DFT results

With r2SCAN, we obtain for P on C's site next to interstitial N in 4H-SiC (P63mc) (in its lowest form at each charge) (remark: the pair may not be bound; its two charges lie on unlike sites or axes; not checked against measurements) a transition level (+2/0) above E_v of 0.47 eV, a rate of change with pressure of E_T − E_V for the (+2/0) level of 10 meV/GPa and a pressure dependence of the (+2/0) level depth below E_C, d(E_C − E_T)/dP of -8 meV/GPa. Calculations on the reaction Mg(NMe2)* + Cl* + HNMe2(g) → Mg(NMe2)2* + HCl(g) at a top Mg atom (originally bonded to 5 Cl) on MgCl2(10-14) (1.56 nm² cell) with rev-vdW-DF2//r²SCAN+rVV10 (remark: not checked against measurements) yield a reaction energy of the ligand's uptake of 1.21 eV. Calculations on Cu on Ti's site in rutile TiO2 (P42/mnm) (charge +2, spin 5/2, about C1 symmetry, nucleus: Cu with 6 O at 1.95 to 1.97 Å, part of the defect and with the most spin) with HSE06 (remark: not checked against measurements; a lower, rearranged state exists) yield a ⁶³Cu NQCC (eQV_zz/h) of 6.55 MHz and a η_Q of 0.05. With r²SCAN on HSE06 geometries, we obtain for an Os(i) center in silicon (charge +1, spin 1/2, about D2d symmetry, nucleus: Si with 4 Si at 2.36 to 2.40 Å and 1 Os at 2.71 Å, 2.71 Å from the atom with the most spin, mean of 4 alike) (remark: sensitive to the k-mesh; the isotropic part lacks core polarization) an A_iso(²⁹Si) of 4.65 MHz and an A_dip(²⁹Si) (A∥ = A_iso + 2A_dip) of 0.48 MHz. Calculations on the band of the Mo-Cl stretch of Cl bonded to Mo (mixed with the skeletal bend at Si bonded to four O; skeletal bend at Mo bonded to four Cl and two O; 2 modes per cell) at the reacting site before the step O-H* + O-MoCl4* → (O)2MoCl3* + HCl (earlier: MoCl5 binds at O-H and loses Cl as HCl) on a-SiO2 with 4.1 surface OH sites per nm² (1.5 nm² cell) with PBEsol (remark: not checked against measurements; one small patch, and a learned potential made the glass; less sure, as it couples to atoms that were held) yield a per-cell infrared absorption intensity for light polarized normal to the surface of 50 km/mol. Calculations on cleavage of O from the cyclic adsorbate cyclo[C(C(C)(CH3))CHCHC(CO)CHCH]*, leaving cyclo[C(C(C)(CH3))CHCHC(C)CHCH]* and O*, on Ru(10-11) with RPBE//rev-vdW-DF2 yield an activation barrier relative to the adsorbed reactant of 1.02 eV. Calculations on gaseous Ru(cod)(CO) (name: carbonyl(1,5-cyclooctadiene)ruthenium) with r²SCAN-D4//ωB97X-D3(BJ) (remark: not checked against measurements) yield an IE_v of 6.79 eV, an adiabatic ionization potential of 6.33 eV, an electron affinity (vertical) of 0.66 eV, an adiabatic electron affinity EA_ad of 0.96 eV and a vertical photodetachment energy of the anion of 1.25 eV. With r2SCAN, we obtain for an O atom (bonded to 2 Ga and 1 Zn; 2.63 Å from the defect) at interstitial H (charge -1; as H on metal; nearest metals Zn at 1.6 Å, Zn at 1.7 Å, Zn at 3.0 Å, Ga at 3.1 Å and Zn at 3.2 Å) in amorphous InGaZnO4 (remark: not checked against measurements; a learned potential made the glass; usually not the lowest form at this charge; without the cell's charged background, about 0.2 eV higher per unit of positive charge; with the core hole its sign may differ) an initial-state O 1s core-level binding energy shift relative to the O average in the defect-free film of 0.20 eV and an O 1s BE shift (initial state only, same atom, defective minus pristine) of -0.01 eV. With rev-vdW-DF2//r²SCAN+rVV10, we obtain for the reaction MoO2Cl2 → MoO2Cl* + Cl* at a full inhibitor layer of pyrrole (bound by pyrrole → C4H4N* + ½ H2; 4.6 per nm²), less one molecule per cell, on bare Mo(110) (1.54 nm² cell) (remark: not checked against measurements; the inhibitors move aside, over an unknown barrier) an adsorbed-product state energy with respect to the isolated reactants of -2.00 eV. With HSE06 ΔSCF on r²SCAN geometries, we obtain for an O atom (neighbours Zn at 2.06 Å (which has 5 O), In at 2.15 Å (5 O), In at 2.16 Å (6 O), In at 2.24 Å (6 O); 2.68 Å from the defect) at interstitial H (charge -1; as H on metal; nearest metals In at 1.9 Å, In at 1.9 Å, Zn at 2.7 Å, In at 3.2 Å and In at 3.3 Å) in In-Ga-Zn oxide (amorphous, 3:2:1 metal atomic ratio) (remark: not checked against measurements; a learned potential made the glass; usually not the lowest form at this charge; without the cell's charged background, about 0.2 eV higher per unit of positive charge) an O 1s binding energy relative to the average for oxygen in the defect-free film of -0.88 eV. With optB88-vdW//rev-vdW-DF2, we obtain for the reaction Rh(CH2CHCHCH2)* + O* → Rh(CH2CHCHCH)* + OH* on Rh(111) (remark: this method puts whole depositions too far uphill) a surface reaction energy ΔE, each adsorbate in its own cell of 0.15 eV. Calculations on an O atom (bonded to 3 Ga at 1.82 to 1.92 Å) (the lower in coupling of 2 such) in Ga2O3 (amorphous) (defect-free, quenched sample 2) with HSE06 on r²SCAN geometries (remark: such values missed their lab check; a learned potential made the glass) yield a nuclear quadrupole coupling constant C_Q of ¹⁷O of 5.13 MHz. Calculations on H interstitial in amorphous In-Zn-O (In:Zn = 1:2) (mean over samples) with HISS + transition-state theory with r²SCAN prefactors (remark: a learned potential made the glass; the activation energy is too high, to judge by measurements) yield a common logarithm of the defect's diffusion coefficient in cm² s⁻¹, charge state +1, 100 °C of -18.7, a common logarithm of the defect's diffusion coefficient in cm² s⁻¹, charge state +1, 200 °C of -14.9, a common logarithm of the defect's diffusion coefficient in cm² s⁻¹, charge state +1, 300 °C of -12.5 and a common logarithm of the defect's diffusion coefficient in cm² s⁻¹, charge state +1, 400 °C of -10.7. Calculations on SiH3(NMe2) adsorbed on amorphous HfO2 with 6.7 OH per nm² (coverage 0.84 per nm², intact) with rev-vdW-DF2//r²SCAN+rVV10 (remark: not checked against measurements; one small patch, and a learned potential made the glass) yield a ΔE_ads (negative means binding) of -0.84 eV. Calculations on gaseous MoF2Cl2⁻ (anion of: dichlorodifluoromolybdenum) with ωB97M-V//ωB97X-D3(BJ) yield a spin multiplicity of the lowest electronic state of 4. With binary-encounter-Bethe (BEB) theory on Hartree-Fock orbitals with an ωB97M-V threshold, we obtain for gaseous GeMe3(OMe) (name: methoxytrimethylgermane) (remark: not checked against measurements) a peak total electron-impact ionisation cross-section of 16.2 Å² and an E(σ_max) for electron-impact ionization of 76 eV. Calculations on the reaction Hf(NEtMe)4 → C12H31HfN4* + H* (by C-H scission; Hf(NEtMe)4 = tetrakis(ethylmethylamido)hafnium) at a full inhibitor layer of ethanol (bound by EtOH → C2H5O* + ½ H2; 4.7 per nm²), less one molecule per cell, on clean Cu(111) (1.48 nm² cell, gas at 10 Pa) with transition-state theory on optB88-vdW//r²SCAN+rVV10 (remark: not checked against measurements; with estimated vibrations) yield an Arrhenius activation energy of the reaction from the adsorbed state at 250 °C of 1.20 eV, a log10 of the rate constant from the adsorbed state in s⁻¹ at 250 °C of 0.9 and a log10 of the reactive sticking probability at 250 °C of -8.8. Calculations on the gas-phase dissociative ionization e⁻ + Ru(CO)3(CNMe) → Ru(CO)2(CNMe)⁺ + CO + 2 e⁻ (CNMe: methyl isocyanide) with ωB97M-V//ωB97X-D3(BJ) (remark: not checked against measurements; far from the other functionals) yield a thermochemical threshold at 0 K of 7.88 eV. With B3LYP-D4/C-PCM with 12 explicit outer waters, we obtain for [WO2F(OH)2(H2O)]⁻(aq) (octahedral, singlet) an average first-shell W–F distance of 2.057 Å, a mean W–O(oxido) bond length of 1.764 Å, an average W–O distance to the hydroxo ligands of 1.929 Å, an average W–O_w bond distance of 2.400 Å, a no. of H-bonds donated to outer H₂O of 4 and a count of accepted hydrogen bonds from outer-sphere water of 6. With LDA, we obtain for Zn-Si codoped zincblende AlN with 12.5% and 12.5% of the cations replaced, respectively (stress-free, one quasi-random Al36Zn6Si6N48 cell) (remark: not checked against measurements) an energy relative to the wurtzite phase of -14.9 meV per formula unit. With r2SCAN, we obtain for an In atom (neighbours O at 2.08, 2.11, 2.11, 2.11 and 2.35 Å; nearest metal Ga at 3.17 Å; 2.85 Å from the defect) at an O vacancy holding two H (charge +1; as two H on metals; the missing O was bonded to 1 In and 3 Ga; nearest metals Ga at 2.1 Å, Ga at 2.3 Å, In at 2.3 Å, Ga at 2.9 Å and In at 3.6 Å) in amorphous In-Ga oxide (In:Ga = 1:5) (remark: a learned potential made the glass; the structure isn't a minimum in HSE06; this method's Ga and In couplings were 30 to 70% too small in two measured radicals; the isotropic part lacks core polarization; this form is never the stable one in HSE06) an isotropic part of the ¹¹⁵In hyperfine tensor of -51.5 MHz, a ¹¹⁵In HFCC (smallest-magnitude principal component) of -50.5 MHz, an intermediate-magnitude principal value of the ¹¹⁵In hyperfine tensor of -50.9 MHz and an A_max(¹¹⁵In) (hyperfine principal value of largest magnitude) of -53.2 MHz. With RPBE, we obtain for Al2O3 (R-3c) (corundum-type structure, in uniaxial strain normal to (10-10), lateral lattice held) a σ_true at 1.2% tensile strain of 4.92 GPa, a σ_true at 3% tensile strain of 11.6 GPa, a σ_true at 6% tensile strain of 20.8 GPa, a σ_true at 9% tensile strain of 27.2 GPa, a σ_true at 12% tensile strain of 30.0 GPa and a σ_true at 13.5% tensile strain of 29.7 GPa. Calculations on a vacuum-separated ZrO2 (211) slab containing 5 cation planes and constructed from the antipolar orthorhombic structure (space group Pbca) (indexed on a 10.1 × 5.3 × 5.1 Å cell, with 4 H2O taken up on each face per 91 Å² cell) with one-shot HSE06 on r²SCAN+rVV10 orbitals and geometries (remark: not checked against measurements; sensitive to the arrangement of H) yield an ionisation energy change ΔIE from the bare film (bulk band-edge reference, two-face average) of -1.00 eV. With rev-vdW-DF2, we obtain for SiBrCl2 adspecies on the Si termination of C54 TiSi2(111) a net charge of the adsorbed species by Bader analysis of -0.53 e, an adsorbate-induced work function change, one adsorbate per 1.36 nm² of 0.59 eV and a highest harmonic vibrational frequency of the adsorbate of 465 cm⁻¹. Calculations on gaseous SbS⁻ (anion of: antimony monosulfide) with ωB97M-V//ωB97X-D3(BJ) yield a spin multiplicity of the lowest electronic state of 3. With rev-vdW-DF2//r²SCAN+rVV10, we obtain for the removal of one surface atom as GaBr3(g) on GaN(0001), with OH on three in four of the top Ga atoms and H2O on the rest, after replacing 2.9 OH per nm² by Br (1.05 nm² cell) (remark: not checked against measurements; a rebuilt layer, which a real surface needn't reach; an upper bound; the polar slab has an unscreened field; the starting surface has a lower form) a removal energy at the easiest site found, with any ligands taken from the surface of 4.92 eV. With r²SCAN+rVV10, we obtain for one Mo atom on free-standing monolayer h-BN with an isolated B vacancy, rim-substituted by 3 O atoms (remark: this method missed its lab check) a depth of the deepest binding site below the free-atom energy (positive if bound) of 0.33 eV, a penetration transition-state energy vs. free atom of 2.93 eV, a formation energy at the most stable site, referenced to bulk Mo of 5.66 eV, a saddle-point energy for Mo permeation through the sheet, relative to bulk Mo of 8.92 eV, a ΔE at the most stable site, relative to an adatom on the defect-free sheet of -0.08 eV and an E_TS for penetration vs. adatom on the pristine sheet of 3.18 eV. Calculations on the aqueous-phase hydrolysis of the Mo-O linkage by H3O⁺ in the MoO2(OH)-OMoO2OH cluster representing MoO3 (3 further explicit waters, etchant at 1 mol/L, hydrolysis) with ωB97M-V/C-PCM//B3LYP-D4 (remark: this method missed its lab check; probably too high, as the hydronium must stay beside the bond; includes the metal's uptake of water; the metal may hold too few waters; forms with a further bridge, which can be much lower, were left out) yield a relative Gibbs energy of the pre-reactive complex (25 °C, separated reactants as zero) of 42.3 kJ mol⁻¹ and a Gibbs energy ΔG of the post-reactive complex relative to the reactants at infinite separation (25 °C) of 68.4 kJ mol⁻¹. Calculations on the gas-phase reaction [Sc(OEt)3]2 → 2 Sc(OEt)3 with a collision-limit estimate on PBE0-D3(BJ) (remark: not checked against measurements) yield a common logarithm of an upper bound on the high-pressure-limit rate constant in s⁻¹ at 200 °C of -6.0, a common logarithm of an upper bound on the high-pressure-limit rate constant in s⁻¹ at 300 °C of -0.8 and a common logarithm of an upper bound on the high-pressure-limit rate constant in s⁻¹ at 400 °C of 2.8. Calculations on the gas-phase reaction GaMe3(PMe3) → GaMe3 + PMe3 with a collision-limit estimate on CCSD(T)//PBE0-D3(BJ) (remark: not checked against measurements) yield a common logarithm of an upper bound on the high-pressure-limit rate constant in s⁻¹ at 200 °C of 10.0, a common logarithm of an upper bound on the high-pressure-limit rate constant in s⁻¹ at 300 °C of 11.3 and a common logarithm of an upper bound on the high-pressure-limit rate constant in s⁻¹ at 400 °C of 12.3. With r²SCAN-D4/SMD//B3LYP-D4 with 12 explicit outer waters, we obtain for the aqueous half-reaction [MoO3Cl2(H2O)]²⁻ + H⁺ + e⁻ ⇌ [MoO2Cl2(OH)]²⁻ + H2O (remark: the method's mean absolute error on like measurements is 0.30 V) an E° vs SHE of -0.38 V. Calculations on an O atom (bonded to 1 In, 2 Ga and 1 Zn; 3.04 Å from the defect) at an O vacancy (charge 0; the missing O was bonded to 1 In, 1 Ga and 1 Zn; nearest metals Ga at 1.5 Å, Zn at 1.7 Å, In at 2.4 Å, Zn at 3.2 Å and In at 3.7 Å) in In-Ga-Zn oxide (amorphous, 5:1:6 metal atomic ratio) with LAK on r²SCAN geometries (remark: such values missed their lab check; a learned potential made the glass) yield a nuclear quadrupole coupling constant C_Q of ¹⁷O of -2.43 MHz.